{"formula": "BaCuF4", "sg": "Cmc21", "case": "+1% uniaxial strain along [100]", "xc": "DFT-PBEsol", "theoretical bandgap [eV]": 0.00}
{"formula": "Mo3CrS4Se4", "sg": "P3m1", "case": "+1.6% uniaxial strain along [11-20]", "xc": "rVV10", "average lateral strain [%]": -0.352}
{"formula": "BN2Sc", "sg": "Pmma, orthorhombic", "xc": "vdW-DF", "theoretical bandgap [eV]": 0.64}
{"formula": "cubic Cs3Sb", "case": "ε_[110] = -2%, uniaxial", "xc": "DFT-PBE", "remark": "doubtful", "hole eff. mass (directional harmonic avg.) [m₀]": 0.720}